Computed values

## the reaction HCHO* → HCO* + H* on Ru(0001) precovered with 1.9 (EtCp) per nm², 1.59 nm² cell
r²SCAN+rVV10//rev-vdW-DF2 results
remark: the same calculation in rev-vdW-DF2 missed its lab check on clean surfaces' barriers; any barrier to entering the layer is left out
transition-state energy relative to the gas-phase reactant: -1.52 eV

## reaction MoHCp(CO)3* → MoHCp(CO)2* + CO* on Mo(110) precovered with 11.4 H per nm², 1.75 nm² cell
optB88-vdW//rev-vdW-DF2 results
remark: the same calculation in rev-vdW-DF2 missed its lab check on clean surfaces' barriers; the saddle has no imaginary mode on a rigid slab; DFT didn't follow the whole path; the saddle is mainly another motion than the bond's breaking
transition-state energy relative to the gas-phase reactant: -4.18 eV
change in apparent activation energy relative to the clean surface, both measured from the gas phase: 1.03 eV

## the reaction Mo((CH3)3CN)2(N(CH3)2)2* → Mo(CH3C(CH2)(CH3)N)((CH3)3CN)(N(CH3)2)2* + H* on Si-terminated tetragonal MoSi2(112) precovered with 19.4 Mo per nm², 1.65 nm² cell
optB88-vdW//rev-vdW-DF2 results
remark: the same calculation in rev-vdW-DF2 missed its lab check on clean surfaces' barriers
transition-state energy relative to the gas-phase reactant: -5.39 eV

## dissociation of adsorbed CH3OH into adsorbed CH3O and H on CO-precovered Rh(211) (9.4 CO per nm²), 1.07 nm² cell
RPBE//rev-vdW-DF2 results
remark: the layer rearranges into a higher form than its reference, and a lower one may exist; any barrier to entering the layer is left out
transition-state energy relative to the gas-phase reactant: 1.49 eV

## the reaction Si2H6* → SiH3SiH2* + H* on Si-terminated MnP-type RhSi(011) (axes b < a < c) precovered with 4.4 PF3 per nm², 1.58 nm² cell
r²SCAN+rVV10//rev-vdW-DF2 results
remark: the same calculation in rev-vdW-DF2 missed its lab check on clean surfaces' barriers; any barrier to entering the layer is left out; the top lies below the separated reactants or products
transition-state energy relative to the gas-phase reactant: -0.39 eV

## reaction TiCpCl3* → TiCpCl2* + Cl* on Si-terminated C54-TiSi2(111) precovered with 7.3 CH3 per nm², 1.36 nm² cell
RPBE//rev-vdW-DF2 results
remark: the barrier may be too high, as the path starts above the reactants' lowest state; the surface itself rearranges; counts from the reactant's rearranged layer; the top may be too high, as its layer is in a higher form than the reactant's; may include a further rebuilding of the surface
transition-state energy relative to the gas-phase reactant: 2.39 eV

## surface reaction CH3CH2OH(ads) → CH3CHOH(ads) + H(ads) on Cp-covered Ir(111) (1.9 Cp nm⁻²), 1.61 nm² cell
RPBE//rev-vdW-DF2 results
remark: the layer has a lower arrangement that the search missed; any barrier to entering the layer is left out
transition-state energy relative to the gas-phase reactant: 1.01 eV

## the reaction CoCp(CO)2* → Co(CO)2* + (Cp)* on Si-terminated CoSi2(111) precovered with 6.1 Co per nm², 1.49 nm² cell
RPBE//rev-vdW-DF2 results
remark: DFT didn't follow the whole path
transition-state energy relative to the gas-phase reactant: -0.58 eV